Simulation summary

Crystal & Symmetry & Functional & Result \\
\hline
CaMg2Zn3 & P6_3/mmc & r2SCAN & average volume per atom 20.0 Å³ per atom \\
alpha-CoI2 & P-3m1 & r²SCAN+U+rVV10 & mean net atomic charge of Co from Bader analysis 0.94 e; mean net atomic charge of I from Bader analysis -0.47 e \\
Rh5Zn & P4/mmm & r2SCAN & zinc electric field gradient (V_zz) -2.40 ×10²¹ V/m²; η of the EFG at Zn 0.00; modulus of the zinc nuclear quadrupole coupling e²Qq/h 7.07 MHz; Zn NQR frequency ν_NQR (highest line) 2.12 MHz \\
AgPd2Rh & P4/mmm & r2SCAN & average volume per atom 15.3 Å³ per atom \\